Calculated properties

monoclinic IrBi2 (space group P21/c) | r2SCAN+rVV10 | total magnetic moment per atom: 0.00 μB/atom
orthorhombic Y2ThCo (space group Pnma) | DFT-r2SCAN (remark: the magnetic order is undecided) | total magnetic moment per atom: 0.20 μB/atom
monoclinic InNb16V15O80 (space group Cm) | DFT-r2SCAN (remark: the magnetic order is undecided) | total magnetic moment per atom: 0.02 μB/atom
SrNi6Ge4 (space group P-6m2) | DFT-r2SCAN | total magnetic moment per atom: 0.00 μB/atom
K4Zr5O12 (space group P-3m1) | r2SCAN+rVV10 | total magnetic moment per atom: 0.00 μB/atom
wadeite-type Rb2HfSi3O9 | r2SCAN+rVV10 | total magnetic moment per atom: 0.00 μB/atom
orthorhombic ThAl4Si2 (space group Cmmm) | r2SCAN+rVV10 | total magnetic moment per atom: 0.00 μB/atom
orthorhombic FePd2Se2 (space group Ibam) | DFT-r2SCAN | total magnetic moment per atom: 0.00 μB/atom
triclinic LiGeTe2 (space group P-1) | r2SCAN+rVV10 | total magnetic moment per atom: 0.00 μB/atom
monoclinic AgAs2 (space group P21/c) | DFT-r2SCAN | total magnetic moment per atom: 0.00 μB/atom
Ag2SiS3 (space group P21/c) | DFT-HSE06 | total magnetic moment per atom: 0.00 μB/atom
orthorhombic TmNiO3 (space group Pnma) | DFT-r2SCAN (remark: 4f moments left out) | total magnetic moment per atom: 0.20 μB/atom